Q: What does LAK on r²SCAN geometries give for an O atom (bonded to 2 In and 2 Zn; 3.37 Å from the defect) at interstitial H (charge +1; as a hydroxyl; nearest metals Zn at 2.4 Å, Zn at 2.5 Å, Zn at 2.5 Å, In at 2.7 Å and Ga at 2.9 Å) in amorphous InGaZnO4 (remark: such values missed their lab check; a learned potential made the glass)?
A: The quadrupole coupling C_Q of ¹⁷O is 1.19 MHz.